Calculated properties

When Au4 Sn6 Sr1 (No. 121) is calculated with r²SCAN, the DOS(EF) (with SOC) is 0.29 per eV per atom.
We ran r²SCAN with spin–orbit coupling on F2 O1 S1 (No. 14) and found that its r2SCAN band gap with spin-orbit coupling is 5.64 eV.
When B2 Mn5 P1 (No. 140) is calculated with r²SCAN, the logarithmic volume derivative of the magnetic moment is 0.91 and the inverse volume compressibility is 182 GPa.
We ran r²SCAN on Ca1 N8 Si6 (No. 44) and found that its Si 3p PDOS per atom integrated over occupied states is 1.3, its occupied Si 3p band center relative to the valence band maximum is -4.83 eV, its N 2p PDOS per atom integrated over occupied states is 4.6 and its occupied N 2p band center relative to the valence band maximum is -3.69 eV.
When KTiPSe5 (C2/m) is calculated with r²SCAN+rVV10 shifted to the HSE06 gap, the computed absorption onset relative to the band gap is 0.14 eV, the direct absorption edge (α = 10 μm⁻¹) is 2.05 eV and the η_max of an ideal 0.5 μm thick solar cell (direct transitions only) is 24.0 %.
When Al2 Na3 Sc1 Se6 (No. 12) is calculated with r²SCAN shifted to the HSE06 gap, the n∞ is 2.45, the ε_inf is 6.00, the real refractive index (589 nm) is 2.62, the optical anisotropy Δn in the long-wavelength limit is 0.164, the Δn at 589 nm is 0.244 and the direct absorption edge (α = 1 μm⁻¹) is 2.75 eV.
When TiPd5Ge (P4/mmm) is calculated with r²SCAN, the titanium 3d density of states at the Fermi energy per eV per titanium atom is 0.94, the palladium 4d density of states at the Fermi energy per eV per palladium atom is 0.12, the germanium 4s density of states at the Fermi energy per eV per germanium atom is 0.089 and the germanium 4p density of states at the Fermi energy per eV per germanium atom is 0.26.
When Cu2 Ga2 Pt1 (No. 12) is calculated with r²SCAN, the absorption cross section per unit volume of a small sphere in water from 400 to 700 nm is 16 μm²/μm³ and the absorption cross section per unit volume of a small sphere in water from 700 to 1350 nm is 4.5 μm²/μm³.
We ran r²SCAN+rVV10 on Cs2Rb3Cl5 (C2/m) and found that its heat of formation is -2.3 eV/atom.
When Cs3U2NpSe6 (C2/m) is calculated with r²SCAN+rVV10, the magnetisation μ0M is 0.29 T and the electron spin polarisation at εF is 100 %.
When H6 Rh3 Y1 (No. 155) is calculated with r²SCAN, the average QTAIM atomic volume of Y is 13.4 Å³, the average QTAIM atomic volume of Rh is 16.1 Å³ and the average QTAIM atomic volume of H is 3.8 Å³.
When Gd5CuBi3 (P63/mcm) is calculated with r²SCAN+rVV10, the density of states at the Fermi level is 0.36 per eV per atom.